crystal & symmetry & system & theory & density of electronic states g(E) within roughly 0.2 eV on either side of the Fermi level [states/eV per atom] & Voigt–Reuss–Hill shear modulus [GPa] & Young's modulus (Voigt–Reuss–Hill average) [GPa] & C11 [GPa] & C12 [GPa] & C13 [GPa] \\
\hline
tetragonal Ir8Si & I4/mmm & in the unit cell of Ni8Si & DFT (r2SCAN) & 0.721 & 407.8 & 1101 & 1928 & 697.5 & 1028 \\